Computed values

Within PBEsol, a Sn-on-Al substitution in LuIrAl [P6̄2m] (doped with 11.1% tin) is found to have a D(E) averaged from about 0.4 eV below to about 0.4 eV above EF of 0.528 states/eV per atom.

Within MS-B86bl, a Cd-on-Ag substitution in BaSrPdAg [F4̄3m] (sublattice concentration 1/8) is found to have a D(E) averaged from about 0.4 eV below to about 0.4 eV above EF of 0.554 states/eV per atom.

A Ge-on-Bi substitution (12-fold site) in In₅Sn₂Bi₅ [C2/m] (sublattice concentration 1/15) was studied in HSE06, where its D(E) averaged from about 0.4 eV below to about 0.4 eV above EF equals 0.456 states/eV per atom.

Within HSEsol, a neutral Zn-on-Co antisite defect (next to 4 Co and 6 Zn) in CaCo₅Zn₇ [C2] (26-atom supercell) is found to have a D(E) averaged from about 0.4 eV below to about 0.4 eV above EF of 0.251 states/eV per atom, a spin polarisation in the vicinity of the Fermi level of 9.26 %, a net spin magnetization integrated over the cell of 14.2 Bohr magnetons and a maximum local spin moment of 2.091 Bohr magnetons.

Within LDA, VNiGa [I4mm] is found to have a D(E) averaged from about 0.4 eV below to about 0.4 eV above EF of 0.772 states/eV per atom.

Within r2SCAN+D3(BJ), InPbTe [C2/m] is found to have a D(E) averaged from about 0.4 eV below to about 0.4 eV above EF of 0.191 states/eV per atom.

A neutral Rh vacancy defect (11-fold site) in ScRh₆As₄ [P6̄m2] (33-atom supercell) was studied in TPSS, where its D(E) averaged from about 0.4 eV below to about 0.4 eV above EF equals 0.523 states/eV per atom.

Within r²SCAN, a neutral Co-on-P antisite defect in CoPTe [Pmn2₁] (24-atom supercell) (remark: doubtful: the average over energy may be far from the value at the Fermi level itself, and can even change the other way) is found to have a D(E) averaged from about 0.4 eV below to about 0.4 eV above EF of 0.248 states/eV per atom.

Within PBEsol, Ag₅Se [P6̄2m] is found to have a D(E) averaged from about 0.4 eV below to about 0.4 eV above EF of 0.195 states/eV per atom.

Within r²SCAN, a Co-on-Rh substitution in LaRhIn₂ [Cmcm] (sublattice concentration 1/8) is found to have a D(E) averaged from about 0.4 eV below to about 0.4 eV above EF of 0.435 states/eV per atom.

A neutral Zr vacancy defect in Zr₃N [R3̄c] (32-atom supercell) was studied in MS0, where its D(E) averaged from about 0.4 eV below to about 0.4 eV above EF equals 0.790 states/eV per atom.

As measured, NpS (Fm-3m) has an ordered moment of 0.9 μB (for Np, 4.2 K). NpS [Pm-3m] was studied in LDA, where its D(E) averaged from about 0.4 eV below to about 0.4 eV above EF equals 2.451 states/eV per atom, its spin polarisation in the vicinity of the Fermi level equals 79.20 % and its maximum local spin moment equals 3.728 Bohr magnetons.

Within LDA, a neutral O vacancy defect (1-fold site) in CoRe₂O₈ [P3̄] (33-atom supercell) is found to have a D(E) averaged from about 0.4 eV below to about 0.4 eV above EF of 0.394 states/eV per atom, a spin polarisation in the vicinity of the Fermi level of -78.45 %, a net spin magnetization integrated over the cell of 8.642 Bohr magnetons and a maximum local spin moment of 2.483 Bohr magnetons.

Within HSE03, a neutral O vacancy defect (site 1 of 4) in TiRu₃O₈ [P2/m] (48-atom supercell) is found to have a D(E) averaged from about 0.4 eV below to about 0.4 eV above EF of 0.266 states/eV per atom.

A Se-on-Te substitution in Ti₃Te [P1] (sublattice concentration 1/8) was studied in HSE06, where its D(E) averaged from about 0.4 eV below to about 0.4 eV above EF equals 0.531 states/eV per atom.

antiperovskite La3AlN [Pm-3m] was studied in HSE06, where its D(E) averaged from about 0.4 eV below to about 0.4 eV above EF equals 0.416 states/eV per atom.

Within SG4, a neutral Zr vacancy defect (site 1 of 2) in Zr₃Pd₁₂In [P4/mmm] (32-atom supercell) is found to have a D(E) averaged from about 0.4 eV below to about 0.4 eV above EF of 0.615 states/eV per atom.

Within PBEsol, Ti₄AlSnC₂ [P6̄m2] is found to have a D(E) averaged from about 0.4 eV below to about 0.4 eV above EF of 0.413 states/eV per atom.

Sr₇Ag₃ [P6₃mc] was studied in r²SCAN, where its D(E) averaged from about 0.4 eV below to about 0.4 eV above EF equals 0.850 states/eV per atom.

A Pb-on-Ti substitution (next to 4 Nb and 8 Si) in Ti₂NbVSi₄ [Pmmm] (doped with 12.5% lead) was studied in rMS-RPBEl, where its D(E) averaged from about 0.4 eV below to about 0.4 eV above EF equals 0.523 states/eV per atom.

HfMnSi [Pnma] was studied in MVS, where its D(E) averaged from about 0.4 eV below to about 0.4 eV above EF equals 0.500 states/eV per atom, its spin polarisation in the vicinity of the Fermi level equals -37.40 % and its maximum local spin moment equals 3.032 Bohr magnetons.

Within OFR2, an As-on-Ge substitution in Sn₂GeSi₉ [P3m1] (sublattice concentration 1/4) is found to have a D(E) averaged from about 0.4 eV below to about 0.4 eV above EF of 0.154 states/eV per atom.

Within TASK, Zn₃PbSe₄ [Pm3̄m] is found to have a D(E) averaged from about 0.4 eV below to about 0.4 eV above EF of 0.128 states/eV per atom.

Within HSE12s, a neutral native Sc interstitial in Sc₇P₃ [P6₃mc] (40-atom supercell) is found to have a D(E) averaged from about 0.4 eV below to about 0.4 eV above EF of 0.623 states/eV per atom.

Within HISS, W₆SeS₃ [Amm2] is found to have a D(E) averaged from about 0.4 eV below to about 0.4 eV above EF of 0.575 states/eV per atom.

Within LDA, MgInAl [I4mm] is found to have a D(E) averaged from about 0.4 eV below to about 0.4 eV above EF of 0.438 states/eV per atom.

Cu₂ZnAl₂ [P2/c] was studied in HISS, where its D(E) averaged from about 0.4 eV below to about 0.4 eV above EF equals 0.181 states/eV per atom.

Within r²SCAN, TaNbMo₂P₄ [P3m1] is found to have a D(E) averaged from about 0.4 eV below to about 0.4 eV above EF of 0.389 states/eV per atom.

Within r2SCAN+D3(BJ)-ATM, HfWO4 [I41md] is found to have a D(E) averaged from about 0.4 eV below to about 0.4 eV above EF of 0.356 states/eV per atom.

IrPd₃Ge₂Si₂ [Pm] was studied in r2SCAN+SOC, where its D(E) averaged from about 0.4 eV below to about 0.4 eV above EF equals 0.246 states/eV per atom.

Within r²SCAN, RuSb [Pnma] is found to have a D(E) averaged from about 0.4 eV below to about 0.4 eV above EF of 0.814 states/eV per atom.

A neutral Mg vacancy defect (site 2 of 3) in Sr₂Mg₄SnGe₃ [P4̄m2] (30-atom supercell) was studied in optB86b-vdW, where its D(E) averaged from about 0.4 eV below to about 0.4 eV above EF equals 0.358 states/eV per atom.